Zr3IrCoNiAl3 [P-62m] by SevenNet-0 (machine-learned potential) => K0 133 GPa
HfMn2P2 [I4/mmm] by HSE => K0 233 GPa